At the GGA-PBEsol level, a Mg₄Ag₃(100) slab (I4/mmm) (film 8.3 angstroms in thickness) shows a vacuum work function of 3.8 eV.
According to WC, a CrMnCoSi(110) slab (F-43m) (film 4.0 angstroms in thickness) (remark: doubtful: the run may have ended in a false, metastable or unconverged electronic or spin state) has a vacuum work function of 4.6 eV.
According to rev-vdW-DF2, a neutral Nb antisite on the Mo site (next to 6 Se) in a sheet of NbMo₂SSe₅ (27-site supercell) (remark: doubtful) has a vacuum work function of 5.6 eV.
According to HSE, a Sc₂TiAs₃(110) slab (I4/mmm) (film 10.6 angstroms in thickness) (remark: doubtful) has a vacuum work function of 3.9 eV.
At the HISS level, the (10-11) surface of Mn3Ge (P63/mmc) (12.0 Å film) (remark: doubtful) shows a vacuum work function of 3.9 eV.
At the BEEF-vdW level, a La₃RhAu(110) slab (Cmcm) (film 11.7 angstroms in thickness) shows a vacuum work function of 3.0 eV.
At the GGA-PBEsol level, the (100) surface of Sc2SbSe (Pnma) (16.9 Å film) shows a vacuum work function of 4.2 eV.
At the r²SCAN level, a MgNb₂Rh₃(110) slab (P4/mmm) (film 8.3 angstroms in thickness) shows a vacuum work function of 4.4 eV.
At the MS0 level, a ZrCoGe(100) slab (P4/nmm) (film 5.7 angstroms in thickness) shows a vacuum work function of 3.7 eV.
At the r²SCAN level, a (110) film of Ta3W (about 9 Å thick, with Mo for the outermost W) shows a vacuum work function of 4.8 eV.
According to v2-sregTM, a MgYSc(100) slab (P4/nmm) (film 8.4 angstroms in thickness) has a vacuum work function of 3.3 eV.
At the GGA-PBEsol level, a CoPtCu₂(110) slab (P4mm) (film 7.5 angstroms in thickness) shows a vacuum work function of 5.0 eV.
At the MGGAC level, a LaPdCd(10-10) slab (P-62m) (film 13.2 angstroms in thickness) shows a vacuum work function of 3.0 eV.
At the TM level, a substitutional In impurity at the Sn site in a sheet of HfSn₂S₆ (1-in-8 replacement) shows a vacuum work function of 6.9 eV.
According to r²SCAN, a TiMoAlC(11-20) slab (P6₃mc) (film 7.5 angstroms in thickness) has a vacuum work function of 3.6 eV.
According to r2SCAN+SOC, the (100) surface of Pt5Cu4 (I4/mmm) (8.1 Å film) has a vacuum work function of 4.9 eV.